Simulation summary

When a 6-atom Ru nanocluster on the CH$_{3}$-capped Si(111) surface, one CH$_{3}$ per top Si atom (most favorable adsorption geometry found, cluster unreacted with the surface) is calculated with PBEsol (remark: the same calculation in r2SCAN+rVV10 missed its lab check; may include a change of the surface itself; an atom lies within the surface; includes the cost of raising sunken adatoms to the surface), the island binding energy per atom with respect to well-separated adatoms (> 0 if bound) is -1.73 eV and the dissociation energy for loss of one atom as an isolated adatom is -0.64 eV.
When the complex formed by two interstitial oxygen atoms in Co (space group No. 225) (108-site cell, d(O–O) = 3.66 Å, 1 host neighbor in common, CN(O–Co) = 6 for each) is calculated with RPBE on rescaled r²SCAN geometries (remark: not checked against measurements), the E$_{b}$ (positive if bound) is -0.100 eV.
When gas-phase ligand exchange between MoO$_{2}$F$_{2}$ and Si$_{2}$H$_{6}$ to form MoH(O)$_{2}$F and SiH$_{3}$SiH$_{2}$F is calculated with CCSD(T)//ωB97X-D3(BJ) (remark: not checked against measurements), the enthalpy change of the reaction at 298 K is 2.5 kJ mol⁻¹.
We ran HSE06 on r²SCAN geometries on an O atom (bonded to 2 Ga and 1 Zn; 3.33 Å from the defect) at an O vacancy (charge +2; the missing O was bonded to 2 In and 1 Ga; nearest metals Ga at 1.9 Å, In at 2.2 Å, In at 2.2 Å, In at 3.4 Å and In at 3.8 Å) in amorphous phase of In-Ga-Zn-O with 3:1:1 cation stoichiometry (remark: such values missed their lab check; a learned potential made the glass; includes a lasting rearrangement of the glass) and found that its oxygen-17 quadrupolar coupling C_Q is 4.42 MHz.
We ran r²SCAN + Landauer transport on interstitial O at the asymmetric 48.9° grain boundary (1 -4 0)/(-10 -2 7) (Σ51) in bcc Mo (site ranked 2 of 121 from the most stable by a learned potential, 0.81 solute atoms per nm²) (remark: this method missed its lab check on pure metals' clean boundaries) and found that its excess specific resistance relative to the clean boundary is 0.036 fΩ m², its resistance-area product is 1.05 fΩ m², its mean electron reflection probability for incidence from the (1 $\bar{4}$ 0) grain is 57.2 %, its mean electron reflection probability for incidence from the ($\bar{1}$0 $\bar{2}$ 7) grain is 55.0 % and its G/A (Landauer) is 0.5322 ×10¹⁵ S/m².
We ran r²SCAN on HSE06 geometries on a Mo dopant on a Hf site in baddeleyite-type HfO$_{2}$ (charge 0, spin 1, about C1 symmetry, nucleus: Hf with 7 O at 2.05 to 2.25 Å, 3.42 Å from the atom with the most spin) (remark: hardly checked against measurements for such a metal; the isotropic part lacks core polarization) and found that its A$_{iso}$(¹⁷⁷Hf) is 7.16 MHz and its ¹⁷⁷Hf anisotropic hyperfine parameter b (A∥ = a + 2b) is 0.28 MHz.
When the reaction AsH3(g) → AsH2* + H* (dissociative adsorption; AsH2 goes to the Si atom and H to the Ge atom) at neighbouring atoms of two dimers in one row (bare Si and bare Ge) on clean (001) surface of silicon with 2×1 periodicity (A = 2.36 nm² per surface cell) is calculated with HSE06-D3(BJ)//r²SCAN+rVV10 (remark: not checked against measurements; a state with two lone dangling bonds may have a lower, spin-polarized form), the ΔE$_{rxn}$ from the separated reactants to the product is -1.99 eV.
We ran r2SCAN on an O atom (bonded to 1 In, 1 Ga and 2 Zn; 3.04 Å from the defect) at an O vacancy (charge 0; the missing O was bonded to 1 Ga and 2 Zn; nearest metals Ga at 1.4 Å, Zn at 1.8 Å, Zn at 1.9 Å, Ga at 2.9 Å and Ga at 3.0 Å) in amorphous InGaZnO4 (cooled at 3 K/ps) (remark: not checked against measurements; a learned potential made the glass; with the core hole its sign may differ) and found that its initial-state O 1s binding energy relative to the average for oxygen in the defect-free film is 0.13 eV and its initial-state ΔBE(O 1s) vs. the same atom without the defect is -0.33 eV.
When the gas-phase reaction Lu(NMe2)3 → LuH(NMe2)2 + MeN=CH2 is calculated with PBE0-D3(BJ), the absolute value of the TS imaginary frequency is 281 cm⁻¹, the internuclear distance of the partially broken C-H bond in the activated complex is 2.058 Å, the internuclear distance of the partially broken Lu-N bond in the activated complex is 2.323 Å and the d(Lu-H) of the forming bond in the transition state is 2.036 Å.
When one impact of a neutral 14 eV Ar atom on graphite(0001) surface (incident angle 60° (0° = normal), undeflected path 1.79 Å from one C and 1.37 Å from a second, both in the top layer, sample at 0 K, depths referenced to the topmost host atom, negative outward) is calculated with r²SCAN molecular dynamics (remark: one trajectory, not a mean), the projectile depth in the 51.3 fs snapshot is -1.91 Å, the projectile depth in the 70.5 fs snapshot is -2.14 Å, the projectile depth in the 89.7 fs snapshot is -2.60 Å, the projectile depth in the 118.4 fs snapshot is -3.38 Å and the projectile depth in the 137.6 fs snapshot is -3.91 Å.
We ran harmonic transition-state theory on RPBE//rev-vdW-DF2 on the reaction OH* → H* + O* on Al-terminated RuAl(100) precovered with 20.5 O per nm² (1.07 nm² cell) (remark: the surface itself rearranges; the layer rearranges into a higher form than its reference, and a lower one may exist; an adsorbed state may be short-lived; the layer has a lower arrangement that the search missed; the barrier may be too high, as the path starts above the reactants' lowest state; the saddle has no imaginary mode on a rigid slab; may include a further rebuilding of the surface) and found that its decadic logarithm of the forward rate coefficient in s⁻¹ at 200 °C is -15.2, its decadic logarithm of the forward rate coefficient in s⁻¹ at 300 °C is -10.2 and its decadic logarithm of the forward rate coefficient in s⁻¹ at 400 °C is -6.7.
When an N,N'-dimethylacetamidinate (Me-amd) adlayer on Al/Sc-terminated Al$_{3}$Sc(111) (2.03 nm² cell, Me-amd: N,N'-dimethylacetamidinate) is calculated with rev-vdW-DF2, the eΦ at an adsorbate coverage of 0.5 per nm² is 4.11 eV, the layer-averaged Bader charge of the adsorbates at a surface density of 0.5 nm⁻² is -2.23 e, the eΦ at an adsorbate coverage of 1.0 per nm² is 3.83 eV, the layer-averaged Bader charge of the adsorbates at a surface density of 1.0 nm⁻² is -2.24 e, the eΦ at an adsorbate coverage of 1.5 per nm² is 3.59 eV and the layer-averaged Bader charge of the adsorbates at a surface density of 1.5 nm⁻² is -2.25 e.